Computed values

LAK on r2SCAN geometries run on a-InGaZnO₄ (low density, 5.53 g/cc), O atom (bonded to 3 In and 1 Ga; 3.63 Å from the defect) at an O vacancy (charge +2; the missing O was bonded to 3 In and 1 Ga; nearest metals Ga at 2.1 Å, In at 2.3 Å, In at 2.6 Å, In at 2.6 Å and Ga at 3.3 Å) (remark: such values missed their lab check; a learned potential made the glass; includes a lasting rearrangement of the glass) finished: nuclear quadrupole coupling constant C_Q of ¹⁷O = 1.50 MHz